1. HfPb4Ge5 in I-4: PET-OMat-S (machine-learned potential) atomic volume 32.6 Å^3/atom